DFT results

crystal  theory  clean-limit coherence length (r2SCAN) [nm]  r2SCAN London penetration depth λL in the clean limit [nm]  λep⟨(ħω)²⟩ with the r²SCAN functional [meV²]  r2SCAN logarithmically averaged phonon energy ħω_log [meV]
CuAu-type InMg  r2SCAN  2058  25  98  10.7